Ba2OsBiO6 (R-3), +0.75% uniaxial strain along [1-100] by rev-vdW-DF2 (remark: not the ground state) => calculated energy band gap 0.2 eV
cubic GaCu3 (Fm-3m, No. 225) by PET-OMat-S (machine-learned potential) => enthalpy of formation -0.1 eV per atom
Cd5Se3Te2 (Imm2), +1.6% biaxial strain in the (010) plane, other dimensions held by bond-order (force field) => total energy per atom referenced to zero strain 4.864 meV/atom, mean in-plane normal stress in the tension-positive convention 1.567 GPa
orthorhombic AlYO3 (Imma, No. 74) by HSE (remark: without LO-TO splitting) => highest phonon wavenumber at q = 0 (without LO–TO splitting) 780 cm⁻¹
Ta2Mo3W (Cmmm) by DFT-LDA => DOS within ~0.4 eV of E_F 0.532 states/eV per atom
SrLu2S2H4 (I4/mmm), +0.5% uniaxial strain along [100] by AM05 (remark: doubtful: the gap is so narrow that the bands may be crossed or inverted) => calculated energy band gap 0.1 eV
MoTiSi3C5 (P3m1) by PET-OMat-S (machine-learned potential) => enthalpy of formation 0.0 eV per atom
rhombohedral HfLi2Br6 (R-3, No. 148) by GGA-PBEsol => CBM effective mass 1.94 m_0